4H-SiC, P_Si–P_C, 4H polytype, charge +1, spin 1/2, on the hexagonal site of C and the quasi-cubic site of Si, about Cs symmetry, nucleus: Si with 4 C at 1.87 to 1.91 Å, 3.11 Å from the atom with the most spin, mean of 2 alike by HSE06 (remark: this charge is never the stable one; rough, as it's sensitive to the k-mesh; the isotropic part lacks core polarization) → ²⁹Si isotropic hyperfine coupling constant -16.9 MHz, axial component b of the ²⁹Si hyperfine tensor (A∥ = a + 2b) -1.22 MHz
Si, Se_Si–Au_Si, charge 0, spin 1/2, about Cs symmetry, nucleus: Si with 3 Si at 2.32 to 2.36 Å and 1 Au at 2.37 Å, 2.37 Å from the atom with the most spin, mean of 2 alike by PBEsol on HSE06 geometries (remark: not a gapped ground state in this method; sensitive to the k-mesh; the isotropic part lacks core polarization) → ²⁹Si isotropic hyperfine coupling constant -64.5 MHz, axial component b of the ²⁹Si hyperfine tensor (A∥ = a + 2b) -15.0 MHz